First-principles data

compound	system	functional	remark	transition level above valence band of amorphous InGaZn4O7 (+2/0) [eV]
an O vacancy near the interface of amorphous HfO2 on amorphous InGaZn4O7	2.7 Å into the amorphous InGaZn4O7 from interface 1	TASK	one site in one model; the glass itself may hold the carrier; includes a wider rearrangement of the stack; a lower structure may be missing; the same calculation in HSE06 missed its lab check	2.14
an O vacancy with added H and F near the interface of amorphous Al2O3 on amorphous InGaZn4O7	0.2 Å into the amorphous Al2O3 from interface 1	HISS	one site in one model; the same calculation in HSE06 missed its lab check	3.37